Calculated properties

Compound  Space group  System  Functional  Calculated band gap [eV]
orthorhombic B$_3$NP$_2$  Imm2  (100)-oriented surface, 7.5 Å thick film  r2SCAN  1.24
cubic Cd$_4$Te$_3$Se  P$\bar{4}$3m  -  WC  0.34
Mg2ZnO3  P-3m1  (10-10) surface, 5.1 Å film  HSE06@PBE  3.71
orthorhombic SnGeSe$_2$  Pmc2$_1$  freestanding sheet, 3L  HSEsol  0.97